r2SCAN+rVV10 run on B20 RuGe (210) in P2_13, #198 finished: surface energy γ = 2.1 J/m2
r²SCAN run on rutile GeO2 (110) finished: surface energy γ = 1.2 J/m2
r²SCAN run on Cr5Se6S2 (01-12) in P-3m1, #164 finished: surface energy γ = 0.6 J/m2
r2SCAN+rVV10 run on Cu2InBSe4 (100) in I-4, #82 finished: surface energy γ = 0.8 J/m2
r²SCAN run on Pd4Cu3 intermetallic in C2/m, #12, (001) surface (remark: perhaps lowered by a distortion) finished: surface energy γ = 1.5 J/m2
r2SCAN+rVV10 run on CaH4P2O8 in P-1, (010) surface finished: surface energy γ = 0.5 J/m2
r²SCAN run on iron germanide (Fe13Ge2) in C2/m, #12, (010) surface finished: surface energy γ = 2.2 J/m2
r²SCAN run on FeCoB in Fmmm, (101) surface finished: surface energy γ = 2.7 J/m2